TASK run on zinc on the hafnium site near the interface of a-HfO2 on a-InGaZn4O7, 1.7 Å into the amorphous HfO2 from interface 1, at a site bonded to 7 O (remark: one site in one model; one charge is only metastable; the glass itself may hold the carrier; includes a wider rearrangement of the stack; the same calculation in HSE06 missed its lab check) finished: E_t − E_v (-1/-2), a-InGaZn4O7 = 0.06 eV
TASK run on an O vacancy with added S near the interface of amorphous Al2O3 on amorphous InGaZn4O7, 0.2 Å into the amorphous Al2O3 from interface 1 (remark: one site in one model; the passivant doesn't stay bonded at the defect; includes a wider rearrangement of the stack; the same calculation in HSE06 missed its lab check) finished: E_t − E_v (+6/0), a-InGaZn4O7 = 0.49 eV